DFT results

Task: estimate the HSE result for tetragonal CsZn₄BiAs₂ in P4/mmm, no. 123 (under uniaxial strain of +2% in the [001] direction).
Answer: wavenumber of the lowest-lying optical phonon at the Brillouin zone centre (negative if imaginary) -36.32 cm^-1

Task: estimate the r²SCAN result for MgZn$_{4}$Te$_{5}$ in I$\bar{4}$.
Answer: V/N 29.6 Å3/atom

Q: What does HSE give for RbK5P2 in P3m1 (+0.75% biaxial strain in the (0001) plane)?
A: The out-of-plane strain ε$_{⊥}$ for the (0001) orientation is -0.259 %.

Task: estimate the HSE result for K$_{3}$Ta$_{2}$BiO$_{9}$ in P$\bar{3}$m1 (+2.25% biaxial (0001) strain at constant perpendicular cell length) (remark: doubtful: two programs disagree under PBEsol).
Answer: strain energy per atom 16.85 meV atom⁻¹

Q: What does rVV10 give for TaNb$_{3}$Se$_{2}$ in P4mm (under biaxial strain of -3% in the (001) plane)?
A: The wavenumber of the lowest-lying optical phonon at the Brillouin zone centre (negative if imaginary) is 53.70 cm^-1.

Task: estimate the MS0 result for CsBi$_{2}$F$_{7}$ in Cmmm (P = 7.5 GPa).
Answer: calculated band gap E$_{g}$ 3.89 eV

Task: estimate the r²SCAN result for hexagonal zirconium monoxide (+1.6% uniaxial deformation along [1$\bar{1}$00]) (remark: without LO-TO splitting).
Answer: highest Γ-point phonon frequency 518 cm^-1

Task: estimate the r²SCAN result for Rb$_{4}$AuCl$_{3}$ in Cmmm.
Answer: D$_{calc}$ 3.560 g/cm³, average nearest-neighbour interatomic distance 3.319 Å, cell parameter a 9.513 Å, b lattice parameter 13.40 Å, length of lattice vector c 4.720 Å and Cl-site bond length averaged over the 6 nearest neighbours 3.330 Å

Task: estimate the GGA-PBEsol result for lead(IV) sulfide in I4/mcm.
Answer: bulk modulus B$_{0}$ 60 GPa

Q: What does MACE-MPA-0 (machine-learned potential) give for Ba$_{3}$As$_{2}$P$_{4}$N$_{8}$O$_{6}$ in P$\bar{1}$?
A: The V/N is 14.0 Å3/atom.

Q: What does GGA-PBEsol give for ZnAgVO4 in I-4?
A: The wavenumber of the lowest-lying optical phonon at the Brillouin zone centre (negative if imaginary) is 37.98 cm^-1, the average high-frequency dielectric constant is 4.443, the mean long-wavelength refractive index is 2.108 and the n$_{e}$ − n$_{o}$ is -0.232.

Q: What does MACE-MPA-0 (machine-learned potential) give for Zr$_{2}$NbCo$_{2}$ in Immm (remark: without LO-TO splitting)?
A: The highest Γ-point phonon frequency is 242 cm^-1.